Compound, Case, Method, Remark, Result
decomposition of Al(CH₃)₂Cl* to Al(CH₃)₂* + Cl* on the Al/Ni termination of NiAl(110) in the presence of preadsorbed aluminum (12.8 atoms/nm²), 0.94 nm² cell, RPBE//rev-vdW-DF2, further bonds break past the saddle, "activation barrier from the adsorbed reactant 0.30 eV; energy of the transition state relative to the gas-phase reactant -0.19 eV; energy of the transition state less that on the clean surface, both relative to the gas -0.24 eV"
"H-transfer step from adsorbed CH₃CHOH to the Rh(111) surface, CH₃CHOH* → CH₃CHO* + H*", -, RPBE//rev-vdW-DF2, -, activation barrier from the adsorbed reactant 0.77 eV